Task: estimate the DFT-r2SCAN result for Ba6 Pd3 Rh1 (#14).
Answer: worst-axis resistivity scaling figure of merit ρ_0 × λ 57.2 ×10⁻¹⁶ Ω m²

Q: What does DFT-r2SCAN give for La3 Ni1 Pd2 (#11)?
A: The worst-axis resistivity scaling figure of merit ρ_0 × λ is 27.4 ×10⁻¹⁶ Ω m².

Task: estimate the r2SCAN+rVV10 result for Au1 P1 Sn3 (#11).
Answer: worst-axis resistivity scaling figure of merit ρ_0 × λ 31.5 ×10⁻¹⁶ Ω m²

Task: estimate the DFT-r2SCAN result for Al1 Ba1 Ga1 Pd1 (#160).
Answer: worst-axis resistivity scaling figure of merit ρ_0 × λ 31.2 ×10⁻¹⁶ Ω m² and spin polarization of the current 5 %

Q: What does DFT-r2SCAN give for Hf2 Ir2 Y1 (#139)?
A: The worst-axis resistivity scaling figure of merit ρ_0 × λ is 18.2 ×10⁻¹⁶ Ω m².

Task: estimate the DFT-r2SCAN result for Ge1 La3 Sn1 (#69).
Answer: worst-axis resistivity scaling figure of merit ρ_0 × λ 165 ×10⁻¹⁶ Ω m²

Task: estimate the DFT-r2SCAN result for Pd1 Rh1 Sr2 Zn1 (#44).
Answer: worst-axis resistivity scaling figure of merit ρ_0 × λ 25.4 ×10⁻¹⁶ Ω m²

Task: estimate the DFT-r2SCAN result for La2Pt4Zn3In (P-4m2).
Answer: worst-axis resistivity scaling figure of merit ρ_0 × λ 20.0 ×10⁻¹⁶ Ω m²

Q: What does DFT-r2SCAN give for Co2 Ga1 Mn1 (#123)?
A: The worst-axis resistivity scaling figure of merit ρ_0 × λ is 13.7 ×10⁻¹⁶ Ω m² and the spin polarization of the current is 56 %.

Q: What does DFT-r2SCAN give for CaHfZrIr2 (I-4m2)?
A: The worst-axis resistivity scaling figure of merit ρ_0 × λ is 20.2 ×10⁻¹⁶ Ω m².

Q: What does DFT-r2SCAN give for Ir1 Pt1 Si4 Y2 (#38)?
A: The worst-axis resistivity scaling figure of merit ρ_0 × λ is 40.1 ×10⁻¹⁶ Ω m².

Task: estimate the DFT-r2SCAN result for Ba1 Co1 In6 (#123).
Answer: worst-axis resistivity scaling figure of merit ρ_0 × λ 31.2 ×10⁻¹⁶ Ω m²

Q: What does DFT-r2SCAN give for La2 Ni1 Si3 (#191)?
A: The worst-axis resistivity scaling figure of merit ρ_0 × λ is 22.6 ×10⁻¹⁶ Ω m².

Task: estimate the DFT-r2SCAN result for B4 Ir1 Y1 (#65).
Answer: worst-axis resistivity scaling figure of merit ρ_0 × λ 26.5 ×10⁻¹⁶ Ω m²

Q: What does DFT-r2SCAN give for Ag3 In1 Sr2 (#8)?
A: The worst-axis resistivity scaling figure of merit ρ_0 × λ is 28.1 ×10⁻¹⁶ Ω m².

Q: What does DFT-r2SCAN give for Co3 Ti2 Zn2 (#166)?
A: The worst-axis resistivity scaling figure of merit ρ_0 × λ is 17.4 ×10⁻¹⁶ Ω m².

Q: What does DFT-r2SCAN give for Hf3 Ni7 (#2)?
A: The worst-axis resistivity scaling figure of merit ρ_0 × λ is 27.0 ×10⁻¹⁶ Ω m².

Q: What does DFT-r2SCAN give for Al1 Cu2 Pd5 (#55)?
A: The worst-axis resistivity scaling figure of merit ρ_0 × λ is 21.3 ×10⁻¹⁶ Ω m².

Task: estimate the DFT-r2SCAN result for Ca3 Sn4 Zn4 (#71).
Answer: worst-axis resistivity scaling figure of merit ρ_0 × λ 89.5 ×10⁻¹⁶ Ω m²

Q: What does DFT-r2SCAN give for Ga1 Ge2 Ru3 (#123)?
A: The worst-axis resistivity scaling figure of merit ρ_0 × λ is 14.0 ×10⁻¹⁶ Ω m².

Q: What does DFT-r2SCAN give for WRh4Zn3 (P4/mmm)?
A: The worst-axis resistivity scaling figure of merit ρ_0 × λ is 23.7 ×10⁻¹⁶ Ω m².

Q: What does DFT-r2SCAN give for Ge1 S3 Se2 Y6 (#12)?
A: The worst-axis resistivity scaling figure of merit ρ_0 × λ is 20.5 ×10⁻¹⁶ Ω m².

Task: estimate the DFT-r2SCAN result for Al1 Hf4 N2 S1 (#187).
Answer: worst-axis resistivity scaling figure of merit ρ_0 × λ 32.2 ×10⁻¹⁶ Ω m²

Q: What does DFT-r2SCAN give for Mg2 Pd8 Pt3 (#2)?
A: The worst-axis resistivity scaling figure of merit ρ_0 × λ is 17.1 ×10⁻¹⁶ Ω m².

Q: What does DFT-r2SCAN give for As1 Ba1 O6 Pt1 (#149)?
A: The worst-axis resistivity scaling figure of merit ρ_0 × λ is 663 ×10⁻¹⁶ Ω m² and the spin polarization of the current is -100 %.

Task: estimate the DFT-r2SCAN result for Mn1 P1 V1 (#62).
Answer: worst-axis resistivity scaling figure of merit ρ_0 × λ 18.3 ×10⁻¹⁶ Ω m²

Q: What does DFT-r2SCAN give for La2 Ni5 Zn5 (#47)?
A: The worst-axis resistivity scaling figure of merit ρ_0 × λ is 19.0 ×10⁻¹⁶ Ω m².

Task: estimate the DFT-r2SCAN result for Co6 Ga5 (#12).
Answer: worst-axis resistivity scaling figure of merit ρ_0 × λ 28.2 ×10⁻¹⁶ Ω m² and spin polarization of the current 89 %

Task: estimate the DFT-r2SCAN result for Ga1 Ir2 La1 Si1 (#129).
Answer: worst-axis resistivity scaling figure of merit ρ_0 × λ 18.8 ×10⁻¹⁶ Ω m²

Q: What does DFT-r2SCAN give for La3 Li2 Pb4 (#12)?
A: The worst-axis resistivity scaling figure of merit ρ_0 × λ is 40.9 ×10⁻¹⁶ Ω m².

Q: What does r2SCAN+rVV10 give for Cu1 Na3 Sb3 (#12)?
A: The worst-axis resistivity scaling figure of merit ρ_0 × λ is 75.8 ×10⁻¹⁶ Ω m².

Task: estimate the DFT-r2SCAN result for Al1 Ir2 Sr1 Zr1 (#119).
Answer: worst-axis resistivity scaling figure of merit ρ_0 × λ 22.4 ×10⁻¹⁶ Ω m²